Simulation summary

ZrSSe (S-Zr-Se from the bottom) on ZrS2 bilayer sliding from AbC AbC to AbC BcA stacking, registry given bottom first, anions in caps, strained to a shared lattice constant a / LDA (remark: not checked against measurements) / maximum restoring shear stress for interlayer sliding away from AbC AbC stacking 566 MPa
pair of identically oriented GaS monolayers undergoing interlayer slip from AbbA BccB to AbbA CaaC stacking, at 2 GPa vertical pressure, sites listed from the bottom up, capitals for anions / r²SCAN+rVV10 (remark: not checked against measurements; the shear stress is rough) / maximum interlayer shear stress 613 MPa